First-principles data

| Compound | Case | Method | Effective coordination number of holmium | Mean bond length around Ho [angstrom] | Effective coordination number of zirconium | Mean bond length around Zr [angstrom] | Effective coordination number of oxygen | Mean bond length around O [angstrom] |
|---|---|---|---|---|---|---|---|---|
| Ho-doped antipolar orthorhombic Pbca ZrO2 with 6.25% Ho on the cation sites and 1.56% charge-compensating O vacancies on the O sites | relaxed lattice parameters and positions (zero stress), one Zr30Ho2O63 SQS, no configurational averaging | r²SCAN+rVV10 | 6.4 | 2.259 | 6.7 | 2.147 | 3.4 | 2.150 |